Formula	Symmetry	Case	Theory	Remark	Magnetic moment [μB per atom]	measured
Co2Nb3Ge4	C2/m	constrained to the Co2Hf3Ge4 lattice	HSE06	-	0.25	-
BaBe2NiB2O6F2	P-3	-	MN15-L	-	0.14	-
FePd8Cu2	C2/m	+1% isotropic strain within the (001) plane	HSE06	-	0.53	-
AgCu2MnSe4	Fmm2	-	PBEsol	-	0.26	-
FeCo6Ga3	P2_1/m	-	r²SCAN	-	1.12	-
CoAu2In2	P3m1	-	OFR2	-	0.24	-
MgCoO2	P4/mmm	-	HSE06	not the ground state	0.75	-
CoPt3Ni4	P4/mmm	-	MS-PBEl	-	0.78	-
Ti3Co5Al4	Pmm2	+1.5% isotropic strain within the (010) plane	r²SCAN	doubtful	0.17	-
MnFe3	P2/m	-	r²SCAN	-	1.93	-
Cu4Ni2SiGeO10	Cm	uniaxial [001] strain of +2.25%	HSE06	-	0.44	-
Mn3FeCo2Ni6	Pmm2	-2% isotropic strain within the (001) plane	HISS	-	1.80	-
MoBr4	C2/m	-	LDA	-	0.05	-
Co6PdGe4	P3m1	-	HSE12	-	0.94	-
B20-type manganese monogermanide	-	+2% isotropic strain within the (111) plane	HSE06	-	1.44	unstrained MnGe (B20, P213): saturation moment per atom 0.95 μB (in a saturating field, 5 K, approximate; field-induced technical saturation above about 13 T, helimagnet, magnetization curves)
VPtSSe3	P3m1	-	rVV10	-	0.20	-